Q: What does PBEsol+D3(BJ) give for N incorporated on the O sublattice (next to 1 I) in Rb2O6IBr (R3m) (16.7% N)?
A: The net spin magnetic moment per cell is 1 μ_B and the maximum local spin moment is 0.545 μ_B.